First-principles data

When the Mg–Mo complex (MgIn–MoIn) in bixbyite In2O3 (Ia-3) (charge +2, on the In site with 6 O at 2.18 Å and the In site with 6 O at 2.13 to 2.23 Å, atom: Mo with 6 O at 1.82 to 2.16 Å, part of the defect) is calculated with r2SCAN ΔSCF (remark: such values missed their lab check, which had only other elements; less sure, as charge may have moved towards the hole), the core-level Mo 3d binding-energy shift (relative to Mo on In's site at charge +3) is -0.37 eV and the final-state (screening) part of the Mo 3d shift (relative to Mo on In's site at charge +3) is 0.01 eV.
When a Mo atom (bonded to 1 F at 2.19 Å and 5 S at 2.37 to 2.38 Å; bonded to the added F; 3.0 Å into the monolayer MoS2 from the other interface) at an S vacancy with added 2 F (charge +2; 1.2 Å into the monolayer MoS2 from the interface) in a stack of amorphous SiO2 on monolayer MoS2 is calculated with HSE06 ΔSCF on HSE06+D3(BJ) geometries (remark: atoms' shifts narrowly missed their lab check; one small model of the interface), the core-level Mo 3d binding-energy shift (relative to the same atom without the defect) is 1.21 eV.